DFT results

At the PBEsol level, the CoNiAl2(1 1 0) surface (space group P4/mmm, no. 123) (thickness t = 8.0 Å) shows a workfunction of 4.89 eV.
According to HSE06@PBE, the YTlBr4(0 1 0) surface (space group Cmmm, no. 65) (thickness t = 5.2 Å) has an ionization energy of 7.05 eV.
At the AM05 level, neutral cobalt on the silicon site (Co_Si) (next to 3 Co, 6 Si and 1 Ti) in TiCoNiSi6 (space group P3m1, no. 156) (36-atom supercell) shows a density of states N(E) averaged over approximately EF ± 0.4 eV of 0.406 states/eV per atom.
According to HSE06@PBE, diindium pentatelluride (In2Te5) (space group Cmc21, no. 36) has a calculated bandgap energy of 1.07 eV.
At the EAM (force field) level, the FeCoNi(0 1 0) surface (space group Imm2, no. 44) (thickness t = 5.2 Å) shows a surface energy γ of 1.84 J/m2.
According to revPBE+D3(BJ), the rhombohedral lanthanum gallate(11-20) surface (space group R-3c, no. 167) (thickness t = 8.3 Å) has an ionization energy of 5.93 eV.
According to LAK, ordered Sn0.5Ge0.5BiSbTe4 (space group C2/m, no. 12) has a density of states N(E) averaged over approximately EF ± 0.4 eV of 0.385 states/eV per atom.
According to PBEsol, a neutral Sn vacancy in CdSnO3 (space group C2/m) (30-atom cell, from the pure elements) has an energy of formation of 10.34 eV.
According to PBE+D3(BJ), a sheet of Sn2PtS2Se4 (space group Cm) (2 layers) has a calculated minimum direct band gap of 0.907 eV.
At the PBE level, the (0 1 0) surface plane of yttrium(III) oxide (Y2O3) (space group Pccn, no. 56) (thickness t = 12.1 Å) (remark: doubtful: it includes the strain energy of another functional's geometry) shows a surface energy γ of 0.42 J/m2. Experimentally, Y2O3 (cubic, Ia-3) has a mean surface energy of 1.66 J/m² (surface enthalpy).
At the PBE level, a (11-20)-oriented film of InGaNAs (~7 Å thick, indexed on the ordered crystal's axes, outermost As replaced by P) shows an average nearest-neighbour interatomic distance of 2.168 angstrom, a thickness between the outermost atoms of 6.683 angstrom and a dNN between a substituted site and the rest of the film of 2.520 angstrom.
According to LDA, a 2D sheet of arsenic nitride (AsN) (space group Cmc21, no. 36) (layer count 3) has an energy of cleavage of 0.34 J/m2.